tetragonal AlMnCo2 [No. 123]; r²SCAN; stabilisation energy of spiral magnetic order with respect to the lowest-energy collinear order: 0.0 meV per magnetic atom; spin-spiral rotation angle per unit length: 0 ° per nm; spin-spiral turn angle between the closest neighbors that turn, measured from collinear alignment: 0.00 degrees